Computed values

Calculations on polar orthorhombic (Pca21) ZrO2 with Y on 12.5% of the cation sites and compensating vacancies on 3.12% of the O sites, with the dopants filling adjacent cation planes in turn, normal to the polar phase's c axis (stress-free, Zr28Y4O62 cell, single domain, axis 1 the long one and 3 along the polarization as counted from fluorite) with r2SCAN+rVV10 (remark: not checked against measurements; the polar phase is strongly distorted; functionals disagree widely) yield a piezoelectric strain constant d33 of 3.1 pm/V and a d33,f of a substrate-clamped film along the c axis of 2.64 pm/V.
Calculations on electron-impact ion-pair formation from gas-phase Bi(SiH₃)₂ yielding Bi(SiH₃)⁺ and SiH₃⁻ with r2SCAN-D4//ωB97X-D3(BJ) (remark: not checked against measurements) yield a thermochemical threshold at 0 K of 8.32 eV.